hexagonal Rb2Ga2SiGe (No. 187), +1% biaxial strain in the (0001) plane by HSE06 (remark: without LO-TO splitting) -> highest Γ-point phonon frequency 345 cm-1